Relaxed structures from a DFT study of a Si vacancy near the interface of nitrided SiO2 on the polar faces of 4H-SiC

They can include metastable forms and reference structures, such as a clean host or a free molecule. Learned potentials proposed many of the starting structures, and made any amorphous part.

A periodic cell (C83H3N13O62Si121), relaxed in r2SCAN:
282
Lattice="11.0972 0 0 -0.4268 11.089 0 -0.4669 -0.38 26.8402" pbc="T T T"
C 7.955 0.706 0.556
C 1.996 2.065 0.735
C 3.254 7.287 0.725
C 0.179 7.95 0.702
C 10.1 2.944 0.814
C 6.311 6.516 0.772
C 1.183 5.06 0.891
N 8.348 8.791 0.901
N 5.372 9.568 0.88
N 10.514 10.976 0.913
N 4.966 1.386 0.952
N 7.062 3.612 0.988
N 4.156 4.287 1.001
N 9.221 5.828 1.02
N 2.417 10.252 0.961
Si 9.699 1.14 1.325
Si 4.996 7.853 1.296
Si 10.02 9.293 1.311
Si 7.072 10.011 1.264
Si 1.545 0.33 1.38
Si 6.646 1.909 1.369
Si 3.718 2.596 1.399
Si 8.746 4.141 1.448
Si 8.02 7.08 1.417
Si 1.961 8.555 1.356
Si 4.105 10.761 1.38
Si 0.731 3.335 1.453
Si 5.807 4.777 1.458
Si 2.907 5.509 1.467
Si -0.189 6.253 1.486
C 9.65 1.138 3.229
C 4.96 7.77 3.212
C 10.104 9.246 3.227
C 7.097 10.031 3.191
C 1.548 0.388 3.269
C 6.669 1.865 3.264
C 3.662 2.601 3.303
C 0.701 3.335 3.321
C 8.797 4.095 3.315
C 5.816 4.825 3.324
C 2.839 5.55 3.342
C -0.15 6.292 3.337
C 7.951 7.063 3.289
C 1.96 8.504 3.256
C 4.111 10.736 3.266
Si 6.247 0.143 3.887
Si 3.257 0.872 3.912
Si 0.267 1.609 3.914
Si 8.371 2.359 3.901
Si 5.375 3.09 3.935
Si 10.514 4.566 3.95
Si 7.517 5.335 3.93
Si 4.545 6.06 3.926
Si 1.558 6.791 3.933
Si 9.662 7.548 3.918
Si 6.668 8.3 3.866
Si 3.683 9.007 3.877
Si 0.698 9.757 3.905
Si 8.806 10.488 3.85
Si 2.382 3.816 3.995
C 8.804 10.472 5.748
C 6.255 0.14 5.787
C 3.275 0.871 5.801
C 0.263 1.599 5.803
C 8.377 2.359 5.791
C 5.364 3.09 5.84
C 10.489 4.601 5.824
C 7.503 5.34 5.804
C 4.538 6.058 5.809
C 1.561 6.8 5.821
C 9.665 7.56 5.803
C 6.664 8.284 5.772
C 3.693 9.005 5.783
C 0.72 9.773 5.822
C 2.332 3.808 5.921
Si 1.584 0.43 6.448
Si 9.654 1.092 6.385
Si 6.673 1.862 6.421
Si 8.778 4.11 6.396
Si 5.806 4.824 6.436
Si 2.836 5.553 6.44
Si -0.158 6.323 6.414
Si 7.953 7.061 6.416
Si 4.971 7.779 6.422
Si 1.994 8.525 6.434
Si 10.105 9.281 6.419
Si 7.106 9.996 6.405
Si 4.129 10.726 6.417
Si 3.643 2.58 6.48
Si 0.529 3.316 6.613
C 9.661 1.071 8.252
C 6.7 1.864 8.306
C 8.782 4.128 8.257
C 5.811 4.798 8.321
C 2.905 5.584 8.309
C -0.15 6.354 8.283
C 7.978 7.064 8.308
C 4.998 7.779 8.313
C 2.014 8.534 8.329
C 10.155 9.318 8.311
C 7.126 9.993 8.299
C 4.158 10.715 8.314
C 1.684 0.58 8.378
C 3.592 2.487 8.4
Si 10.098 2.85 8.64
Si -0.072 -0.031 8.948
Si 7.983 0.622 8.927
Si 7.121 3.593 8.929
Si 1.193 5.187 8.878
Si 9.264 5.822 8.915
Si 6.266 6.541 8.944
Si 8.431 8.797 8.935
Si 5.438 9.484 8.946
Si 5.014 1.335 8.958
C 2.382 1.807 9.05
Si 4.107 4.295 8.976
Si 3.305 7.291 8.969
Si 0.302 8.055 8.953
Si 2.465 10.251 8.972
C 2.142 2.029 10.54
C 10.166 2.848 10.557
C 1.209 5.114 10.727
C -0.074 -0.094 10.836
C 8.021 0.636 10.819
C 5.037 1.35 10.838
C 7.17 3.59 10.815
C 9.299 5.809 10.81
C 6.3 6.543 10.838
C 8.443 8.783 10.828
C 5.445 9.48 10.848
C 4.177 4.326 10.869
C 3.31 7.272 10.869
C 0.308 8.022 10.856
C 2.462 10.218 10.869
Si 0.805 3.31 11.015
Si 9.753 1.164 11.375
Si 6.739 1.869 11.437
Si 3.753 2.589 11.439
Si 8.921 4.056 11.359
Si 8.018 7.049 11.425
Si 1.632 0.387 11.473
Si 5.902 4.818 11.475
Si 2.88 5.543 11.49
Si -0.091 6.276 11.464
Si 5.017 7.749 11.498
Si 2.013 8.489 11.493
Si 10.146 9.283 11.47
Si 7.152 10.002 11.453
Si 4.176 10.717 11.473
C 0.809 3.272 12.762
C 9.762 1.176 13.285
C 6.722 1.878 13.304
C 3.724 2.594 13.347
C 8.953 4.034 13.287
C 8.034 7.051 13.29
C 7.146 10.005 13.34
C 5.946 4.823 13.387
C 2.861 5.492 13.421
C -0.088 6.237 13.415
C 5.004 7.716 13.42
C 2.002 8.475 13.377
C 10.147 9.308 13.379
C 4.174 10.701 13.36
C 1.633 0.408 13.467
Si 0.397 1.825 13.838
Si 2.249 3.718 13.833
Si -0.32 4.355 13.801
Si 6.294 0.155 13.948
Si 8.45 2.357 13.894
Si 7.715 5.315 13.893
Si 9.713 7.571 13.944
Si 3.719 8.974 13.937
Si 8.843 10.559 13.924
Si 3.37 0.878 13.999
Si 5.461 3.119 13.979
Si 6.738 8.256 13.971
Si 4.59 5.954 14.051
Si 1.6 6.718 14.08
Si 0.751 9.735 14.063
C 0.762 3.295 15.104
O 8.434 2.206 15.538
O 8.019 5.414 15.508
H 6.758 8.248 15.452
O 3.67 0.965 15.625
O 3.518 8.938 15.561
O 8.604 10.764 15.562
N 6.342 0.415 15.691
N 5.399 3.099 15.742
O 4.58 5.677 15.692
N 9.546 7.758 15.658
N 0.764 9.427 15.815
N 1.661 6.789 15.862
Si 7.968 0.774 16.182
H 0.725 3.29 16.191
Si 5.088 1.462 16.292
Si 2.16 8.434 16.293
Si 9.032 6.295 16.415
Si 5.035 4.49 16.726
O 10.403 5.427 16.702
Si -0.597 8.769 16.694
Si 0.644 6.252 17.185
O 6.15 5.165 17.703
O 8.254 6.749 17.728
O 0.055 7.681 17.723
O 7.96 0.891 17.763
O 3.936 3.927 17.823
O 2.609 8.417 17.823
O 9.775 9.679 17.821
O 4.932 1.519 17.909
Si 6.903 6.348 18.506
O 1.182 5.658 18.62
Si 4.01 2.586 18.749
O 5.991 7.681 18.663
O 0.298 0.638 18.817
O 2.529 1.979 18.952
Si 10.022 10.462 19.213
Si 7.641 0.393 19.261
O 6.046 10.347 19.29
Si 2.49 8.85 19.36
O 2.095 10.418 19.377
Si 1.736 0.733 19.565
Si 5.564 8.841 19.715
O 9.014 -0.248 19.782
O 7.452 5.821 19.924
Si 0.696 6.379 20.035
O 3.975 8.771 19.98
O 7.42 1.733 20.134
O 10.152 6.22 20.124
O 1.452 7.837 20.098
O 4.621 2.808 20.22
O -0.371 9.805 20.559
Si 8.811 5.524 20.753
O 8.926 3.895 20.862
O 6.259 8.458 21.117
O 1.423 0.861 21.165
Si 7.916 2.712 21.34
O 1.194 5.659 21.404
Si 5.119 2.618 21.745
Si 0.208 10.676 21.828
O 6.542 3.385 21.899
O 5.425 1.073 22.151
O 8.558 6.132 22.221
O 7.593 10.437 22.162
O 8.644 1.846 22.504
Si 6.606 9.21 22.489
O 10.521 0.056 22.766
O 3.979 3.121 22.76
O 1.25 9.907 22.805
Si 8.966 0.338 23.008
Si 1.283 5.779 23.011
O 5.297 9.802 23.224
O 7.328 8.165 23.443
Si 5.268 0.229 23.525
Si 7.714 6.61 23.492
O 2.333 6.917 23.468
O 1.82 4.366 23.552
O 6.376 5.715 23.674
O -0.112 6.12 23.744
O 3.709 0.216 23.871
Si 3.174 3.658 24.046
Si 2.02 10.358 24.168
O 8.618 0.019 24.576
O 4.568 7.32 24.727
O 6.129 0.853 24.77
O 4.184 4.681 24.79
Si 5.28 5.864 24.844
O 8.619 6.535 24.81
Si 2.969 7.522 24.818
O 2.547 9.058 24.948
O 1.493 0.137 25.133
O 2.633 2.533 25.078
Si 10.108 6.051 25.105
O -0.074 2.162 25.224
O 8.247 2.369 25.359
Si 7.584 0.864 25.518
O 9.96 4.471 25.475
Si 1.405 1.657 25.695
Si 9.712 2.913 25.836
O 2.498 6.699 26.146
O -0.312 7.146 26.131
O 6.112 5.856 26.224
H 0.769 4.685 26.642

A periodic cell (C83H3N13O62Si121, charge +2), relaxed in r2SCAN:
282
Lattice="11.0972 0 0 -0.4268 11.089 0 -0.4669 -0.38 26.8402" pbc="T T T"
C 7.973 0.71 0.541
C 2.014 2.068 0.707
C 3.275 7.299 0.688
C 0.197 7.957 0.685
C 10.117 2.948 0.792
C 6.334 6.522 0.754
N 4.994 1.387 0.921
C 1.205 5.068 0.863
N 8.366 8.794 0.893
N 5.396 9.576 0.863
N 2.438 10.259 0.94
N 10.531 10.979 0.898
N 7.085 3.616 0.978
N 4.183 4.294 0.975
N 9.24 5.831 1.015
Si 7.093 10.018 1.241
Si 1.565 0.334 1.34
Si 9.713 1.145 1.292
Si 6.67 1.91 1.34
Si 3.745 2.597 1.341
Si 5.018 7.861 1.263
Si 1.982 8.561 1.323
Si 10.037 9.297 1.287
Si 4.129 10.766 1.344
Si 0.752 3.34 1.407
Si 8.768 4.143 1.423
Si 5.832 4.785 1.43
Si 2.935 5.528 1.413
Si 8.04 7.084 1.4
Si -0.169 6.258 1.46
C 1.565 0.39 3.243
C 9.667 1.141 3.208
C 6.693 1.866 3.245
C 4.984 7.782 3.192
C 1.98 8.512 3.232
C 10.117 9.249 3.216
C 7.117 10.036 3.183
C 4.132 10.741 3.241
C 3.699 2.601 3.252
C 0.734 3.343 3.286
C 8.821 4.095 3.304
C 5.844 4.833 3.309
C 2.872 5.578 3.29
C -0.129 6.295 3.323
C 7.971 7.064 3.284
Si 6.689 8.306 3.849
Si 3.702 9.014 3.849
Si 8.824 10.493 3.833
Si 6.266 0.146 3.865
Si 3.277 0.876 3.861
Si 0.281 1.613 3.853
Si 8.39 2.36 3.88
Si 5.407 3.096 3.89
Si 2.443 3.845 3.882
Si 10.538 4.568 3.911
Si 7.546 5.336 3.919
Si 4.575 6.074 3.892
Si 1.581 6.802 3.898
Si 9.681 7.548 3.903
Si 0.712 9.756 3.864
C 6.264 0.143 5.776
C 3.28 0.88 5.771
C 0.278 1.618 5.76
C 8.388 2.357 5.784
C 5.399 3.097 5.809
C 2.434 3.854 5.78
C 10.544 4.572 5.816
C 7.545 5.327 5.811
C 4.573 6.074 5.788
C 1.579 6.813 5.799
C 9.684 7.548 5.802
C 6.687 8.288 5.768
C 3.704 9.014 5.767
C 0.721 9.768 5.794
C 8.824 10.486 5.75
Si 0.737 3.332 6.343
Si 1.575 0.415 6.351
Si 9.662 1.113 6.373
Si 6.681 1.861 6.409
Si 3.681 2.602 6.362
Si 8.82 4.085 6.399
Si 5.833 4.83 6.416
Si 2.871 5.59 6.393
Si -0.13 6.316 6.402
Si 7.97 7.057 6.412
Si 4.989 7.794 6.405
Si 2.005 8.538 6.415
Si 10.109 9.276 6.407
Si 7.117 10.003 6.394
Si 4.136 10.732 6.392
C 1.631 0.644 8.328
C 9.655 1.106 8.262
C 6.639 1.872 8.307
C 3.459 2.546 8.335
C 0.891 3.188 8.307
C 8.85 4.077 8.277
C 5.807 4.793 8.314
C 2.875 5.599 8.282
C -0.12 6.288 8.285
C 7.98 7.047 8.314
C 4.987 7.786 8.306
C 1.993 8.579 8.322
C 10.146 9.303 8.31
C 7.119 9.999 8.297
C 4.136 10.73 8.3
C 1.994 2.125 8.46
Si 10.116 2.802 8.84
Si -0.105 -0.028 8.932
Si 7.946 0.632 8.93
Si 4.913 1.358 8.934
Si 7.12 3.585 8.929
Si 4.069 4.316 8.944
Si 1.201 5.077 8.865
Si 9.27 5.804 8.925
Si 6.254 6.542 8.942
Si 0.299 8.034 8.946
Si 8.417 8.792 8.938
Si 5.42 9.497 8.944
Si 3.284 7.321 8.953
Si 2.435 10.321 8.952
C 10.1 2.827 10.692
C 1.175 5.097 10.729
C -0.065 -0.046 10.845
C 7.981 0.637 10.83
C 4.956 1.361 10.832
C 7.135 3.592 10.823
C 9.272 5.802 10.827
C 6.262 6.533 10.839
C 8.426 8.793 10.833
C 5.416 9.483 10.849
C 4.097 4.285 10.859
C 3.276 7.277 10.862
C 0.285 8.022 10.854
C 2.429 10.264 10.866
Si 0.679 3.388 11.156
Si 9.705 1.144 11.447
Si 6.693 1.877 11.449
Si 8.857 4.074 11.433
Si 7.987 7.051 11.436
Si 3.704 2.56 11.543
Si 5.857 4.807 11.485
Si 2.843 5.546 11.504
Si -0.131 6.287 11.488
Si 4.987 7.75 11.503
Si 1.981 8.5 11.497
Si 10.134 9.291 11.483
Si 7.122 9.999 11.466
Si 4.152 10.716 11.483
Si 1.629 0.391 11.596
C 0.794 3.269 12.856
C 9.733 1.167 13.335
C 6.686 1.878 13.312
C 8.916 4.038 13.34
C 8.002 7.054 13.296
C 7.116 10.004 13.35
C 3.691 2.596 13.418
C 5.908 4.822 13.391
C 2.828 5.497 13.429
C -0.115 6.24 13.429
C 4.972 7.717 13.42
C 1.973 8.483 13.374
C 10.122 9.311 13.385
C 4.144 10.707 13.369
C 1.605 0.408 13.539
Si 0.36 1.82 13.919
Si 8.411 2.351 13.932
Si 2.229 3.734 13.913
Si -0.364 4.376 13.88
Si 7.672 5.328 13.924
Si 3.689 8.974 13.947
Si 6.266 0.154 13.971
Si 5.446 3.125 14.02
Si 9.678 7.578 13.963
Si 6.705 8.256 13.984
Si 8.809 10.546 13.958
Si 3.352 0.869 14.062
Si 4.559 5.958 14.068
Si 1.574 6.73 14.099
Si 0.72 9.72 14.099
C 0.728 3.302 15.174
O 7.97 5.439 15.53
H 6.718 8.245 15.463
O 8.403 2.191 15.565
O 3.486 8.941 15.563
O 8.572 10.744 15.586
N 6.319 0.411 15.704
O 3.658 0.958 15.672
O 4.55 5.667 15.697
N 9.508 7.771 15.666
N 5.393 3.101 15.767
N 0.738 9.418 15.831
N 1.64 6.791 15.865
Si 7.942 0.757 16.219
Si 5.081 1.464 16.333
H 0.68 3.303 16.261
Si 2.139 8.432 16.321
Si 8.999 6.309 16.437
O 10.378 5.436 16.676
Si -0.629 8.772 16.717
Si 5.019 4.498 16.756
Si 0.62 6.247 17.194
O 6.136 5.183 17.71
O 0.031 7.676 17.723
O 7.93 0.879 17.789
O 3.917 3.928 17.833
O 8.24 6.761 17.753
O 2.599 8.412 17.838
O 9.747 9.684 17.834
O 4.935 1.53 17.941
Si 6.888 6.355 18.537
O 1.165 5.649 18.613
O 5.979 7.687 18.682
O 0.303 0.63 18.809
Si 4.003 2.597 18.78
O 2.528 1.98 18.97
Si 10.018 10.468 19.226
Si 7.63 0.394 19.302
O 6.041 10.346 19.328
Si 2.483 8.848 19.382
O 2.095 10.416 19.383
Si 1.733 0.73 19.576
Si 5.554 8.839 19.747
O 9.019 -0.226 19.803
O 7.445 5.81 19.939
Si 0.69 6.368 20.041
O 3.966 8.764 20
O 10.149 6.216 20.118
O 1.441 7.827 20.098
O 7.415 1.747 20.151
O 4.631 2.841 20.234
O -0.369 9.796 20.555
Si 8.813 5.526 20.765
O 8.935 3.901 20.883
O 6.25 8.442 21.142
O 1.41 0.857 21.17
Si 7.926 2.718 21.36
O 1.2 5.642 21.398
Si 5.132 2.632 21.756
Si 0.207 10.662 21.829
O 6.556 3.391 21.926
O 5.428 1.081 22.147
O 8.572 6.161 22.222
O 7.578 10.441 22.162
O 8.664 1.841 22.509
Si 6.599 9.211 22.505
O 10.521 0.023 22.774
O 3.988 3.132 22.766
O 1.263 9.896 22.795
Si 8.97 0.327 23.001
Si 1.299 5.784 23.002
O 5.287 9.807 23.233
O 2.359 6.923 23.442
Si 5.266 0.238 23.519
Si 7.723 6.627 23.493
O 7.328 8.18 23.468
O 1.828 4.378 23.569
O 6.39 5.719 23.666
O -0.094 6.14 23.733
O 3.707 0.234 23.866
Si 3.186 3.67 24.048
Si 2.03 10.358 24.152
O 8.624 0.017 24.574
O 4.588 7.325 24.736
O 6.128 0.862 24.768
O 4.197 4.687 24.8
Si 5.296 5.867 24.834
O 8.629 6.543 24.812
Si 2.989 7.531 24.79
O 2.568 9.065 24.939
O 1.496 0.132 25.123
O 2.649 2.539 25.079
Si 10.12 6.061 25.084
O -0.066 2.165 25.203
O 8.251 2.378 25.348
Si 7.589 0.871 25.493
O 9.975 4.48 25.465
Si 1.414 1.657 25.661
Si 9.72 2.92 25.803
O 2.501 6.711 26.12
O -0.298 7.15 26.123
O 6.14 5.853 26.214
H 0.779 4.698 26.612

A periodic cell (C83H3N13O62Si121, charge +1, net moment 1 μB), relaxed in r2SCAN:
282
Lattice="11.0972 0 0 -0.4268 11.089 0 -0.4669 -0.38 26.8402" pbc="T T T"
C 7.972 0.713 0.542
C 2.012 2.072 0.709
C 3.273 7.303 0.692
C 0.196 7.961 0.686
C 10.114 2.952 0.793
C 6.33 6.527 0.757
N 4.992 1.39 0.92
C 1.202 5.072 0.862
N 8.363 8.798 0.892
N 5.393 9.579 0.865
N 2.436 10.263 0.939
N 10.529 10.983 0.897
N 7.081 3.62 0.974
N 4.18 4.299 0.973
N 9.237 5.837 1.011
Si 7.091 10.021 1.249
Si 9.713 1.148 1.3
Si 6.667 1.915 1.345
Si 5.015 7.866 1.273
Si 1.98 8.566 1.328
Si 10.034 9.302 1.293
Si 1.563 0.338 1.35
Si 3.743 2.602 1.351
Si 0.749 3.345 1.414
Si 8.763 4.148 1.427
Si 5.829 4.789 1.434
Si 2.931 5.531 1.419
Si 8.037 7.088 1.405
Si 4.126 10.771 1.352
Si -0.171 6.263 1.464
C 1.563 0.394 3.243
C 9.666 1.147 3.209
C 6.691 1.87 3.244
C 4.981 7.786 3.196
C 1.978 8.515 3.232
C 10.114 9.254 3.215
C 7.115 10.041 3.185
C 4.128 10.746 3.244
C 3.697 2.605 3.251
C 0.731 3.348 3.285
C 8.817 4.1 3.301
C 5.841 4.838 3.306
C 2.869 5.582 3.29
C -0.132 6.302 3.32
C 7.968 7.069 3.284
Si 8.823 10.499 3.839
Si 6.262 0.152 3.871
Si 3.273 0.883 3.876
Si 0.282 1.618 3.866
Si 8.389 2.365 3.884
Si 5.404 3.1 3.897
Si 2.439 3.846 3.894
Si 10.534 4.574 3.914
Si 7.542 5.34 3.921
Si 4.571 6.077 3.898
Si 1.579 6.805 3.903
Si 9.678 7.554 3.906
Si 6.686 8.31 3.855
Si 3.698 9.02 3.856
Si 0.71 9.761 3.873
C 6.26 0.148 5.779
C 3.276 0.886 5.773
C 0.278 1.623 5.76
C 8.388 2.361 5.785
C 5.398 3.101 5.802
C 2.431 3.856 5.779
C 10.536 4.582 5.803
C 7.539 5.333 5.811
C 4.568 6.077 5.79
C 1.576 6.815 5.8
C 9.679 7.556 5.801
C 6.683 8.294 5.769
C 3.7 9.019 5.77
C 0.718 9.771 5.788
C 8.822 10.492 5.752
Si 1.573 0.419 6.389
Si 9.669 1.121 6.378
Si 6.678 1.869 6.411
Si 3.68 2.607 6.399
Si 0.73 3.341 6.369
Si 8.819 4.093 6.396
Si 5.828 4.83 6.418
Si 2.864 5.584 6.399
Si -0.137 6.318 6.4
Si 7.966 7.062 6.414
Si 4.983 7.798 6.409
Si 1.998 8.542 6.417
Si 10.111 9.283 6.41
Si 7.115 10.01 6.397
Si 4.127 10.742 6.4
C 1.619 0.615 8.315
C 9.661 1.114 8.267
C 6.641 1.875 8.309
C 3.49 2.562 8.319
C 0.848 3.231 8.274
C 8.839 4.086 8.275
C 5.804 4.799 8.316
C 2.868 5.593 8.286
C -0.129 6.299 8.283
C 7.973 7.054 8.314
C 4.983 7.789 8.308
C 1.991 8.578 8.323
C 10.142 9.307 8.313
C 7.116 10.005 8.299
C 4.128 10.738 8.306
C 1.978 2.143 8.523
Si 10.12 2.822 8.832
Si -0.088 -0.024 8.938
Si 7.952 0.64 8.928
Si 4.904 1.376 8.937
Si 7.115 3.589 8.925
Si 4.066 4.299 8.948
Si 1.181 5.072 8.856
Si 9.265 5.809 8.919
Si 6.249 6.542 8.94
Si 0.296 8.039 8.942
Si 8.417 8.797 8.937
Si 5.413 9.504 8.944
Si 3.277 7.315 8.951
Si 2.418 10.329 8.956
C 10.093 2.827 10.689
C 1.173 5.104 10.725
C 7.987 0.636 10.831
C 4.966 1.35 10.84
C 7.132 3.588 10.823
C 9.271 5.803 10.823
C 6.261 6.527 10.839
C 8.432 8.794 10.834
C -0.049 -0.037 10.854
C 4.086 4.266 10.867
C 3.278 7.27 10.863
C 0.288 8.024 10.854
C 5.422 9.477 10.851
C 2.438 10.25 10.875
Si 0.676 3.391 11.128
Si 9.714 1.144 11.442
Si 6.693 1.871 11.447
Si 8.855 4.072 11.423
Si 7.988 7.05 11.431
Si 3.676 2.517 11.544
Si 5.846 4.795 11.481
Si 2.843 5.536 11.497
Si -0.13 6.288 11.477
Si 4.987 7.745 11.498
Si 1.986 8.499 11.495
Si 10.145 9.301 11.48
Si 7.127 9.998 11.462
Si 4.156 10.709 11.482
Si 1.67 0.417 11.597
C 0.81 3.253 12.832
C 9.738 1.163 13.335
C 6.692 1.874 13.315
C 8.919 4.035 13.333
C 8.005 7.05 13.295
C 3.7 2.589 13.431
C 5.91 4.816 13.392
C 2.831 5.491 13.429
C -0.112 6.234 13.422
C 4.976 7.711 13.421
C 1.976 8.476 13.379
C 10.127 9.306 13.389
C 7.122 10.001 13.35
C 4.149 10.701 13.376
C 1.612 0.399 13.557
Si 0.368 1.811 13.908
Si 8.418 2.348 13.927
Si 2.237 3.726 13.902
Si -0.357 4.367 13.854
Si 7.675 5.322 13.917
Si 3.694 8.968 13.947
Si 6.271 0.149 13.969
Si 5.447 3.118 14.018
Si 9.683 7.573 13.957
Si 6.708 8.253 13.98
Si 8.816 10.543 13.955
Si 3.356 0.864 14.072
Si 4.562 5.952 14.063
Si 1.576 6.722 14.092
Si 0.726 9.719 14.099
C 0.729 3.302 15.153
O 7.97 5.431 15.528
H 6.723 8.242 15.46
O 8.411 2.191 15.565
O 3.491 8.927 15.567
O 8.58 10.741 15.588
N 6.329 0.407 15.708
O 3.668 0.949 15.687
O 4.553 5.663 15.697
N 9.516 7.76 15.665
N 5.403 3.097 15.771
N 0.743 9.409 15.837
N 1.638 6.779 15.866
Si 7.951 0.756 16.212
H 0.673 3.31 16.239
Si 5.092 1.46 16.334
Si 2.142 8.419 16.316
Si 9 6.301 16.431
O 10.374 5.425 16.687
Si -0.623 8.761 16.715
Si 5.022 4.492 16.75
Si 0.619 6.239 17.192
O 6.132 5.178 17.716
O 8.239 6.756 17.748
O 0.03 7.665 17.729
O 7.943 0.879 17.786
O 3.918 3.924 17.832
O 2.601 8.393 17.837
O 9.752 9.673 17.835
O 4.946 1.528 17.945
Si 6.887 6.353 18.531
O 1.164 5.642 18.616
O 5.978 7.686 18.68
O 0.295 0.63 18.812
Si 4.006 2.592 18.773
O 2.53 1.971 18.96
Si 10.016 10.461 19.224
Si 7.632 0.392 19.293
O 6.038 10.347 19.32
Si 2.482 8.841 19.374
O 2.087 10.407 19.37
Si 1.732 0.725 19.567
Si 5.553 8.841 19.741
O 9.013 -0.24 19.801
O 7.443 5.814 19.938
Si 0.688 6.366 20.038
O 3.964 8.768 19.998
O 7.417 1.742 20.148
O 10.146 6.216 20.119
O 1.441 7.824 20.1
O 4.62 2.836 20.234
O -0.371 9.796 20.558
Si 8.809 5.526 20.762
O 8.93 3.899 20.877
O 6.25 8.449 21.137
O 1.417 0.854 21.163
Si 7.922 2.717 21.355
O 1.194 5.641 21.399
Si 5.127 2.631 21.754
Si 0.208 10.666 21.828
O 6.55 3.392 21.916
O 5.429 1.082 22.147
O 8.569 6.155 22.221
O 7.582 10.441 22.164
O 8.656 1.844 22.508
Si 6.6 9.213 22.502
O 10.521 0.038 22.767
O 3.985 3.133 22.765
O 1.26 9.901 22.796
Si 8.969 0.332 23.005
Si 1.292 5.786 23.003
O 5.289 9.809 23.23
O 2.346 6.93 23.441
Si 5.268 0.239 23.521
Si 7.721 6.623 23.494
O 7.326 8.176 23.461
O 1.827 4.381 23.567
O 6.389 5.716 23.666
O -0.102 6.137 23.733
O 3.708 0.235 23.863
Si 3.183 3.671 24.049
Si 2.029 10.364 24.154
O 8.624 0.018 24.574
O 4.584 7.327 24.709
O 6.132 0.863 24.766
O 4.196 4.688 24.796
Si 5.293 5.871 24.833
O 8.628 6.546 24.811
Si 2.986 7.534 24.788
O 2.568 9.069 24.935
O 1.494 0.138 25.119
O 2.645 2.539 25.075
Si 10.118 6.062 25.09
O -0.067 2.168 25.202
O 8.253 2.377 25.345
Si 7.59 0.871 25.502
O 9.97 4.48 25.461
Si 1.411 1.66 25.67
Si 9.719 2.921 25.81
O 2.509 6.714 26.118
O -0.299 7.156 26.12
O 6.132 5.871 26.211
H 0.778 4.702 26.612
